Computed values

Formula & Symmetry & Case & Method & Density of states within about 0.2 eV of the Fermi energy [states/eV per atom] & Fermi velocity averaged over the Fermi surface [10⁵ m/s] \\
\hline
AgLiPtSb & F-43m & on the lattice of PtPdAgSb & HSE06 & 0.241 & 10.24 \\